DFT results

Crystal, Symmetry, Case, Theory, Remark, Result
tetragonal LaBiCu₂O₂S₂, #99, V_O, r2SCAN with HSE06 band edges, further charges may be stable, transition level above valence band (+2/0) 0.85 eV; transition level below conduction band (+2/0) 0.57 eV
HfSiO4, I41/amd, P on Si's site next to Ti on Hf's site, PBE0, P_Si–Ti_Hf(-5) may not be converged, transition level above valence band (-3/-5) 7.33 eV
Rh2O3(II)-type gallium sesquioxide, -, Al_Ga, HSE06, -, transition level above valence band (+2/0) 0.82 eV; transition level below conduction band (+2/0) 3.48 eV
Sr2ZnMoO6, I4/m, "O vacancy, site 8h at 0.22 0.3 0", r2SCAN with HSE06 band edges, further charges may be stable, transition level above valence band (+2/+1) 2.75 eV; transition level below conduction band (+2/+1) 0.89 eV